Computed values

With r2SCAN+rVV10, we obtain for LiAl₅S₈ (F4̄3m, no. 216) (non-spin-polarized) a formation energy of -1.3 eV/atom.